According to r2SCAN+rVV10, K4La3PuS8 (R-3m) has a ΔHf of -2.1 eV atom⁻¹.
According to r2SCAN+rVV10, BaSnBi (Immm) has an optical absorption per unit volume of a small spherical particle in water between 400 and 700 nm of 14 μm²/μm³ and an optical absorption per unit volume of a small spherical particle in water between 700 and 1350 nm of 10 μm²/μm³.
At the HSE06 hybrid DFT level, C10H10Cl4CuN2S (P-1, No. 2) shows a max. abs. magnetic moment per Cu atom (within atomic spheres) of 0.65 μ_B.
At the HSE06 hybrid DFT level, MnAgRbCl6 (C2, No. 5) shows a computed band gap Eg of 1.6 eV.
According to r2SCAN meta-GGA, NaAgC2N2 (C2/c, No. 15) has a 4d orbital population per Ag atom (occupied states) of 9.7, a normalized first moment of the occupied Ag 4d projected density of states about the VBM of -2.74 eV, a 2p orbital population per C atom (occupied states) of 2.5, a normalized first moment of the occupied C 2p projected density of states about the VBM of -3.15 eV, a 2p orbital population per N atom (occupied states) of 3.7 and a normalized first moment of the occupied N 2p projected density of states about the VBM of -2.98 eV.
At the r2SCAN meta-GGA level, Ti10Si7 (P-31m, No. 162) shows a G-modulus of 97.8 GPa, an E of 240 GPa, a Poisson's ratio ν of 0.23, a ρ of 4.35 g cm⁻³, a hydrostatic bulk modulus of 147 GPa and a universal anisotropy of 0.24.
According to r2SCAN meta-GGA, Ir3RuLa2Ge4 (P-4m2, No. 115) has a bulk modulus of 158 GPa.
According to r2SCAN meta-GGA, HfZrSi2 (Pmc21) has an elastic constant C11 of 260 GPa, an elastic constant C12 of 79.4 GPa, an elastic constant C13 of 116 GPa, an elastic constant C22 of 323 GPa, an elastic constant C23 of 82.3 GPa and an elastic constant C33 of 251 GPa.